Relaxed structures from a DFT study of In on Cd's site at the Te core of the 30° Shockley partial in CdTe (F-43m)

They can include metastable forms and reference structures, such as a clean host or a free molecule. Learned potentials proposed many of the starting structures, and made any amorphous part.

The defect in the dipole's cell (Cd287InTe288, charge -1), relaxed in r2SCAN:
576
Lattice="24.8616 -22.7179 1.0841 23.4425 22.7179 -1.3517 0 0 18.5481" pbc="T T T"
Te 14.405 10.811 -0.662
Cd 33.173 11.862 -0.668
Te 30.514 10.885 -0.553
Te 19.802 7.048 -0.484
Te 27.883 7.084 -0.455
Cd 30.54 8.056 -0.53
Te 22.472 10.837 -0.487
Cd 17.089 11.755 -0.548
Cd 25.148 11.794 -0.489
Te 17.125 14.612 -0.549
Te 25.168 14.634 -0.465
Cd 19.814 15.552 -0.472
Cd 27.841 15.602 -0.508
Cd 27.958 4.251 -0.358
Cd 22.482 7.994 -0.446
Te 19.881 18.402 -0.392
Te 27.885 18.438 -0.427
Cd 22.571 19.371 -0.374
Te 30.876 -0.509 -0.129
Cd 25.516 0.465 -0.137
Cd 33.492 0.512 -0.124
Cd 17.475 0.432 0.019
Te 20.362 -4.259 0.133
Cd 23.024 -3.316 0.065
Cd 31.103 -3.349 0.109
Te 36.621 -4.216 0.208
Te 17.768 -8.042 0.348
Cd 36.601 -7.096 0.326
Cd 15.073 -3.34 0.4
Cd 12.413 -7.138 0.612
Cd 39.331 -3.388 0.607
Te 9.726 -8.036 0.729
Te 12.419 -4.321 0.71
Cd 7.118 -3.311 0.843
Te 47.59 -0.501 0.85
Te 39.593 -0.509 0.902
Cd 44.94 0.465 0.911
Te 7.202 -0.471 0.963
In 12.71 0.313 1.147
Cd 4.565 0.51 1.085
Te 4.864 3.335 1.322
Cd 39.951 4.376 1.32
Cd 7.575 4.269 1.358
Te 7.65 7.11 1.444
Te 39.925 7.181 1.406
Te 13.029 3.168 1.496
Cd 37.234 0.757 1.565
Te 37.251 3.515 1.635
Cd 10.371 7.963 1.595
Cd 34.534 8.127 1.625
Te 34.528 10.94 1.641
Cd 13.066 11.785 1.644
Te 15.728 6.956 1.74
Cd 15.802 4.081 1.815
Te 31.896 7.115 1.785
Cd 18.407 7.938 1.827
Te 18.43 10.797 1.774
Te 26.5 10.859 1.827
Cd 21.11 11.756 1.829
Cd 29.168 11.825 1.771
Te 21.149 14.606 1.845
Te 29.175 14.657 1.803
Te 21.264 3.291 1.941
Cd 31.938 4.292 1.869
Te 23.856 7.072 1.876
Cd 26.525 8.024 1.861
Cd 23.828 15.571 1.857
Te 23.892 18.415 1.938
Cd 26.571 19.393 1.905
Te 29.309 3.291 1.967
Cd 23.933 4.235 1.972
Te 26.871 -0.492 2.19
Te 34.872 -0.505 2.206
Cd 21.515 0.465 2.179
Cd 29.524 0.464 2.175
Te 18.873 -0.492 2.295
Cd 24.392 -18.445 2.439
Te 24.38 -4.259 2.389
Te 32.493 -4.268 2.442
Cd 27.052 -3.326 2.376
Te 21.712 -19.423 2.511
Te 24.467 -15.608 2.526
Cd 27.151 -14.655 2.498
Te 27.172 -11.815 2.523
Cd 29.858 -10.882 2.538
Te 21.781 -8.03 2.549
Te 29.848 -8.035 2.495
Cd 24.455 -7.093 2.486
Cd 35.187 -3.374 2.492
Cd 19.018 -3.319 2.453
Cd 19.171 -14.621 2.621
Te 35.247 -11.889 2.631
Cd 21.82 -10.859 2.569
Cd 32.539 -7.127 2.55
Te 19.144 -11.801 2.667
Te 37.946 -8.065 2.658
Cd 16.429 -7.122 2.68
Te 16.391 -4.312 2.684
Cd 13.77 -10.864 2.849
Te 13.756 -8.05 2.92
Cd 40.643 -7.162 2.85
Te 40.701 -4.297 2.923
Cd 43.411 -3.372 3.013
Cd 11.098 -3.302 3.012
Cd 8.402 -7.09 3.063
Te 8.425 -4.267 3.147
Te 43.594 -0.521 3.22
Cd 8.63 0.457 3.224
Cd 40.979 0.51 3.227
Te 3.263 -0.481 3.397
Te 11.258 -0.507 3.375
Cd 0.612 0.479 3.447
Te 41.182 3.317 3.623
Te 8.929 3.282 3.656
Cd 38.585 8.114 3.739
Cd 11.689 4.031 3.898
Te 11.715 6.93 3.894
Te 35.898 7.216 3.935
Cd 35.856 4.417 3.966
Cd 14.384 7.936 4.046
Te 14.402 10.803 3.971
Cd 33.175 11.864 3.97
Cd 30.541 8.057 4.106
Te 22.475 10.84 4.149
Te 30.515 10.884 4.084
Cd 17.086 11.751 4.086
Cd 25.151 11.797 4.147
Te 17.123 14.609 4.086
Cd 27.845 15.607 4.129
Te 17.205 3.22 4.17
Te 33.285 3.319 4.195
Cd 19.865 4.203 4.243
Te 19.81 7.049 4.15
Te 27.884 7.085 4.18
Cd 22.487 7.996 4.189
Te 25.171 14.636 4.171
Cd 19.812 15.55 4.163
Te 19.881 18.401 4.245
Te 27.894 18.442 4.21
Te 25.303 3.295 4.3
Cd 27.959 4.252 4.278
Cd 22.572 19.368 4.264
Te 14.849 -0.554 4.372
Te 22.875 -0.485 4.505
Te 30.875 -0.508 4.509
Cd 25.528 0.467 4.5
Cd 33.491 0.512 4.513
Cd 17.441 0.373 4.623
Cd 28.397 -18.441 4.733
Te 28.418 -4.263 4.704
Cd 23.027 -3.316 4.705
Cd 31.101 -3.348 4.745
Te 25.707 -19.405 4.752
Cd 20.423 -18.437 4.838
Te 28.482 -15.6 4.814
Cd 31.175 -14.663 4.847
Cd 25.829 -10.872 4.841
Te 25.804 -8.034 4.808
Cd 28.484 -7.105 4.806
Te 20.368 -4.261 4.781
Te 36.621 -4.218 4.844
Te 20.467 -15.608 4.932
Cd 23.146 -14.65 4.85
Te 23.15 -11.816 4.885
Te 31.21 -11.816 4.859
Cd 33.912 -10.914 4.94
Te 33.915 -8.051 4.877
Cd 20.435 -7.086 4.872
Cd 17.803 -10.872 4.998
Te 17.774 -8.054 4.997
Cd 36.6 -7.099 4.961
Cd 15.038 -3.255 5
Te 15.12 -11.789 5.157
Cd 12.411 -7.092 5.25
Cd 39.331 -3.389 5.242
Te 12.396 -4.288 5.326
Te 9.733 -8.037 5.37
Cd 7.128 -3.294 5.487
Te 39.592 -0.51 5.539
Te 47.587 -0.504 5.491
Cd 44.937 0.465 5.549
Te 7.273 -0.46 5.564
Cd 4.628 0.499 5.705
Te 4.883 3.33 5.955
Cd 7.6 4.252 5.981
Cd 39.951 4.377 5.958
Te 39.925 7.181 6.045
Te 7.662 7.099 6.07
Cd 37.234 0.757 6.203
Te 13.121 3.176 6.235
Cd 10.388 7.946 6.201
Te 37.25 3.516 6.273
Cd 34.534 8.13 6.263
Te 34.529 10.943 6.28
Cd 13.067 11.786 6.276
Cd 15.792 4.161 6.443
Te 15.764 7.022 6.378
Te 31.897 7.117 6.423
Te 18.445 10.827 6.411
Cd 29.17 11.827 6.408
Te 29.176 14.657 6.44
Cd 31.938 4.294 6.506
Te 23.861 7.077 6.512
Cd 18.444 7.974 6.462
Cd 26.53 8.027 6.497
Te 26.502 10.862 6.464
Cd 21.127 11.774 6.466
Te 21.158 14.621 6.482
Cd 23.838 15.58 6.494
Cd 26.583 19.402 6.541
Cd 13.37 0.288 6.572
Te 21.273 3.298 6.577
Te 29.309 3.293 6.604
Cd 23.94 4.24 6.609
Te 23.902 18.423 6.575
Te 26.872 -0.489 6.832
Te 34.871 -0.505 6.843
Cd 21.537 0.474 6.811
Cd 29.525 0.466 6.814
Te 18.901 -0.492 6.901
Te 24.383 -4.257 7.029
Cd 27.054 -3.323 7.015
Te 21.711 -19.423 7.148
Cd 24.392 -18.445 7.076
Cd 27.149 -14.654 7.133
Te 29.847 -8.033 7.13
Cd 24.456 -7.091 7.126
Te 32.493 -4.266 7.077
Cd 35.188 -3.374 7.128
Cd 19.011 -3.316 7.097
Te 24.466 -15.608 7.163
Te 27.171 -11.813 7.159
Cd 21.821 -10.858 7.209
Cd 29.857 -10.879 7.171
Te 21.783 -8.029 7.19
Cd 32.538 -7.124 7.181
Cd 19.172 -14.622 7.261
Te 35.252 -11.9 7.257
Te 19.146 -11.803 7.312
Te 37.947 -8.064 7.293
Cd 16.42 -7.108 7.311
Te 16.373 -4.296 7.275
Cd 13.768 -10.852 7.485
Cd 40.644 -7.161 7.485
Te 13.749 -8.038 7.554
Te 40.701 -4.296 7.559
Cd 43.412 -3.371 7.649
Cd 11.081 -3.237 7.629
Cd 8.401 -7.087 7.697
Te 8.426 -4.269 7.786
Cd 8.674 0.484 7.847
Te 43.594 -0.52 7.858
Cd 40.978 0.509 7.864
Te 3.287 -0.474 8.015
Cd 0.632 0.478 8.075
Te 11.224 -0.519 8.165
Te 8.954 3.313 8.293
Te 41.183 3.316 8.26
Cd 38.585 8.121 8.376
Cd 11.716 4.103 8.507
Te 11.716 6.989 8.541
Cd 35.856 4.419 8.604
Te 35.899 7.219 8.573
Te 14.408 10.828 8.609
Cd 33.177 11.872 8.608
Cd 14.393 7.963 8.68
Cd 30.543 8.061 8.744
Te 30.519 10.889 8.722
Cd 17.094 11.766 8.724
Te 17.128 14.623 8.724
Te 17.224 3.27 8.796
Te 33.285 3.321 8.833
Te 19.827 7.068 8.789
Te 27.887 7.088 8.818
Cd 22.504 8.009 8.828
Te 22.486 10.852 8.786
Cd 25.161 11.806 8.785
Te 25.179 14.646 8.809
Cd 19.819 15.558 8.801
Cd 27.853 15.619 8.765
Te 27.907 18.454 8.849
Te 25.306 3.298 8.939
Cd 19.89 4.224 8.882
Cd 27.961 4.256 8.916
Te 19.886 18.408 8.882
Cd 22.578 19.373 8.9
Te 14.946 -0.543 9.04
Te 30.874 -0.507 9.148
Cd 25.527 0.469 9.142
Te 22.873 -0.48 9.15
Cd 17.547 0.45 9.215
Cd 33.491 0.513 9.15
Te 28.42 -4.261 9.343
Cd 23.027 -3.311 9.341
Te 25.713 -19.405 9.384
Cd 28.404 -18.442 9.357
Te 28.487 -15.6 9.444
Te 25.806 -8.033 9.446
Cd 28.486 -7.104 9.443
Te 20.367 -4.258 9.419
Cd 31.103 -3.347 9.382
Cd 20.423 -18.438 9.475
Cd 31.181 -14.662 9.464
Cd 23.148 -14.65 9.488
Te 23.152 -11.815 9.523
Te 31.211 -11.814 9.488
Cd 25.831 -10.871 9.479
Te 33.916 -8.045 9.507
Cd 20.433 -7.086 9.51
Te 36.622 -4.215 9.48
Te 20.469 -15.609 9.571
Cd 17.8 -10.859 9.636
Cd 33.912 -10.908 9.556
Te 17.768 -8.04 9.631
Cd 36.602 -7.096 9.595
Cd 15.026 -3.307 9.593
Te 15.119 -11.782 9.793
Cd 12.419 -7.08 9.892
Cd 39.332 -3.388 9.878
Te 9.739 -8.028 10.005
Te 12.383 -4.275 9.958
Cd 7.139 -3.264 10.112
Te 47.598 -0.499 10.121
Te 39.592 -0.508 10.175
Te 7.267 -0.429 10.196
Cd 44.946 0.465 10.182
Cd 4.62 0.502 10.342
Te 4.876 3.336 10.589
Cd 7.586 4.272 10.586
Cd 39.952 4.378 10.594
Te 7.653 7.118 10.703
Te 39.927 7.182 10.679
Cd 37.234 0.759 10.84
Cd 10.364 8.003 10.82
Te 13.116 3.212 10.871
Te 37.251 3.517 10.91
Cd 34.535 8.134 10.901
Te 34.53 10.948 10.918
Cd 13.072 11.8 10.916
Te 15.768 7.036 11.013
Te 18.449 10.835 11.049
Cd 29.176 11.837 11.044
Cd 15.792 4.175 11.07
Cd 31.938 4.295 11.144
Te 31.898 7.12 11.061
Cd 18.448 7.983 11.097
Cd 26.535 8.033 11.136
Te 26.509 10.869 11.103
Cd 21.131 11.779 11.102
Te 21.161 14.626 11.119
Te 29.184 14.669 11.077
Cd 23.841 15.584 11.13
Cd 13.416 0.348 11.188
Te 21.278 3.301 11.219
Te 29.309 3.294 11.243
Cd 23.945 4.243 11.248
Te 23.866 7.081 11.153
Te 23.904 18.426 11.213
Cd 26.584 19.404 11.174
Te 18.883 -0.477 11.546
Te 26.869 -0.489 11.474
Te 34.872 -0.504 11.48
Cd 21.528 0.474 11.457
Cd 29.522 0.466 11.453
Cd 24.395 -18.445 11.708
Te 24.382 -4.255 11.666
Te 32.495 -4.267 11.713
Cd 19.009 -3.306 11.727
Cd 27.054 -3.323 11.652
Te 21.715 -19.423 11.784
Te 24.47 -15.609 11.798
Cd 27.155 -14.655 11.765
Te 27.176 -11.814 11.794
Cd 21.823 -10.857 11.846
Cd 29.862 -10.881 11.804
Te 21.783 -8.028 11.826
Te 29.851 -8.034 11.766
Cd 24.457 -7.09 11.763
Cd 32.542 -7.126 11.817
Cd 35.189 -3.373 11.765
Cd 19.172 -14.618 11.897
Te 35.246 -11.855 11.891
Te 19.146 -11.798 11.946
Te 37.949 -8.051 11.931
Cd 16.423 -7.089 11.95
Te 16.365 -4.274 11.905
Cd 13.77 -10.848 12.123
Cd 40.648 -7.154 12.124
Te 13.755 -8.032 12.194
Te 40.703 -4.29 12.197
Cd 8.408 -7.069 12.326
Cd 43.414 -3.368 12.286
Cd 11.117 -3.269 12.305
Te 8.44 -4.244 12.417
Te 43.597 -0.517 12.491
Cd 40.98 0.511 12.498
Cd 8.564 0.554 12.512
Te 3.284 -0.471 12.655
Te 11.166 -0.469 12.7
Cd 0.628 0.481 12.714
Te 41.184 3.318 12.896
Te 8.935 3.358 12.919
Cd 38.587 8.117 13.011
Cd 11.69 4.202 13.104
Cd 35.856 4.419 13.241
Te 11.699 7.059 13.159
Te 35.9 7.219 13.209
Te 14.41 10.834 13.248
Cd 33.178 11.877 13.244
Cd 14.398 7.97 13.317
Te 17.221 3.28 13.425
Te 19.822 7.071 13.428
Cd 30.543 8.064 13.382
Te 22.484 10.851 13.424
Te 30.52 10.893 13.359
Cd 17.097 11.768 13.363
Cd 25.16 11.806 13.422
Te 17.129 14.624 13.362
Te 25.179 14.646 13.446
Cd 19.819 15.559 13.439
Cd 27.852 15.618 13.401
Te 33.286 3.321 13.469
Cd 19.893 4.23 13.521
Te 27.887 7.089 13.457
Cd 22.501 8.01 13.466
Te 19.884 18.408 13.519
Te 27.905 18.455 13.486
Cd 22.574 19.373 13.536
Te 25.305 3.297 13.579
Cd 27.96 4.255 13.554
Te 14.919 -0.517 13.67
Te 22.859 -0.48 13.797
Te 30.876 -0.509 13.784
Cd 25.516 0.468 13.782
Cd 33.492 0.512 13.787
Cd 17.528 0.474 13.867
Te 25.709 -19.403 14.022
Cd 28.397 -18.437 13.989
Te 28.422 -4.264 13.979
Cd 23.025 -3.311 13.977
Cd 31.104 -3.35 14.019
Cd 20.425 -18.438 14.11
Te 28.485 -15.597 14.083
Cd 23.151 -14.651 14.122
Cd 31.177 -14.656 14.103
Te 31.211 -11.809 14.129
Cd 25.834 -10.873 14.114
Te 25.808 -8.035 14.082
Te 33.915 -8.037 14.149
Cd 20.435 -7.081 14.146
Cd 28.489 -7.107 14.08
Te 20.361 -4.253 14.05
Te 36.623 -4.212 14.119
Te 20.471 -15.608 14.205
Te 23.155 -11.816 14.159
Cd 33.909 -10.898 14.205
Cd 36.603 -7.093 14.236
Cd 15.036 -3.276 14.235
Cd 17.802 -10.857 14.27
Te 17.769 -8.035 14.264
Te 15.123 -11.786 14.426
Cd 12.417 -7.084 14.526
Cd 39.333 -3.386 14.517
Te 9.737 -8.02 14.639
Te 12.399 -4.266 14.623
Cd 7.137 -3.275 14.745
Te 39.595 -0.507 14.812
Te 47.591 -0.499 14.756
Cd 44.94 0.466 14.82
Te 7.262 -0.435 14.861
Cd 4.607 0.502 14.985
Cd 12.657 0.391 15.091
Te 4.861 3.335 15.226
Cd 7.562 4.281 15.223
Cd 39.953 4.376 15.23
Te 7.647 7.123 15.346
Te 39.927 7.181 15.316
Te 13.032 3.228 15.44
Cd 37.235 0.758 15.476
Te 37.252 3.517 15.546
Cd 10.358 8.003 15.475
Cd 34.535 8.132 15.536
Te 15.743 6.989 15.647
Te 34.53 10.946 15.552
Cd 13.071 11.795 15.558
Cd 15.756 4.114 15.697
Te 31.898 7.118 15.697
Cd 18.422 7.957 15.735
Te 18.438 10.814 15.686
Te 26.504 10.864 15.74
Cd 21.118 11.766 15.74
Cd 29.172 11.833 15.681
Te 29.181 14.666 15.714
Cd 31.938 4.294 15.78
Te 23.858 7.074 15.791
Cd 26.528 8.028 15.774
Te 21.154 14.615 15.757
Cd 23.834 15.577 15.767
Te 23.896 18.42 15.848
Cd 26.575 19.4 15.811
Te 21.267 3.291 15.857
Te 29.31 3.292 15.879
Cd 23.936 4.236 15.887
Te 26.87 -0.492 16.106
Te 34.873 -0.504 16.117
Cd 21.49 0.461 16.099
Cd 29.523 0.464 16.088
Te 18.836 -0.479 16.204
Cd 24.394 -18.444 16.347
Te 24.381 -4.258 16.3
Cd 27.053 -3.326 16.287
Te 21.713 -19.422 16.421
Te 24.469 -15.608 16.436
Cd 27.153 -14.655 16.405
Te 27.175 -11.814 16.433
Cd 29.862 -10.882 16.447
Te 29.851 -8.035 16.405
Cd 24.457 -7.093 16.398
Te 32.495 -4.267 16.353
Cd 35.189 -3.373 16.403
Cd 19.005 -3.31 16.361
Cd 19.173 -14.62 16.532
Te 35.244 -11.856 16.537
Cd 21.824 -10.858 16.48
Te 21.783 -8.029 16.46
Cd 32.541 -7.126 16.461
Te 16.36 -4.271 16.548
Te 19.146 -11.8 16.579
Te 37.948 -8.055 16.571
Cd 16.426 -7.086 16.583
Cd 13.772 -10.858 16.755
Te 13.76 -8.042 16.82
Cd 40.646 -7.156 16.763
Te 40.702 -4.293 16.835
Cd 43.412 -3.369 16.924
Cd 8.407 -7.075 16.966
Cd 11.122 -3.309 16.983
Te 8.437 -4.246 17.056
Te 43.596 -0.518 17.13
Cd 40.98 0.51 17.137
Cd 8.506 0.537 17.214
Te 3.269 -0.474 17.292
Te 11.147 -0.461 17.315
Cd 0.615 0.481 17.35
Te 41.183 3.317 17.534
Te 8.889 3.341 17.563
Cd 38.587 8.116 17.648
Cd 11.631 4.17 17.709
Te 11.692 7.024 17.805
Te 35.899 7.217 17.845
Cd 35.856 4.418 17.877
Cd 14.393 7.945 17.953
Te 17.192 3.234 18.056
Te 33.286 3.32 18.106
Te 14.897 -0.63 18.246
Te 25.302 3.293 18.215
Cd 19.866 4.204 18.155
Te 22.86 -0.486 18.42
Cd 28.396 -18.437 18.636
Te 28.42 -4.265 18.616
Te 25.707 -19.404 18.662
Cd 20.424 -18.438 18.749
Te 28.483 -15.597 18.723
Te 25.806 -8.035 18.719
Cd 28.487 -7.107 18.718
Te 20.469 -15.608 18.842
Cd 23.149 -14.651 18.76
Cd 31.176 -14.661 18.754
Te 23.152 -11.816 18.796
Te 31.21 -11.814 18.771
Cd 25.832 -10.874 18.752
Te 33.914 -8.046 18.791
Cd 20.434 -7.087 18.781
Cd 17.801 -10.863 18.903
Cd 33.91 -10.908 18.856
Te 15.12 -11.787 19.063
